* RuSi (space group Pm-3m), slip by [001] on (110): DFT-r2SCAN slip vector length 2.914 Å
* cadmium telluride (space group F-43m), slip by 1/6[11-2] on the (111) plane, glide set, 2% biaxial compressive strain in the slip plane: DFT-r2SCAN slip vector length 2.624 Å
* zinc telluride (space group F-43m), slip by 1/2[1-10] on the (111) plane, glide-set slip: DFT-r2SCAN slip vector length 4.324 Å
* WSi2 (space group I4/mmm), slip by [100] on (011), between atomic planes 0.99 Å apart, under 2% compressive biaxial strain in the plane: DFT-r2SCAN slip vector length 3.147 Å
* zinc selenide (space group F-43m), slip by 1/6[11-2] on the (111) plane, glide set, 2% biaxial compressive strain in the slip plane: DFT-r2SCAN slip vector length 2.267 Å
* rhodium (space group Fm-3m), slip by 1/6[11-2] on the (111) plane, twinning slip on the layer neighbouring an intrinsic stacking fault: DFT-r2SCAN slip vector length 1.552 Å
* nickel disilicide (space group Fm-3m), glide by [100] on the (001) slip plane, slip between atomic layers 1.39 Å apart, 3% tension along the plane normal, energies as enthalpies at fixed normal stress: DFT-r2SCAN slip vector length 5.386 Å
* gallium nitride (space group P6_3mc), slip by 1/3[1-100] on the (0001) plane, slip between the narrowly spaced planes (glide set), 10×10²⁰ valence-band holes per cubic centimetre: DFT-r2SCAN slip vector length 1.838 Å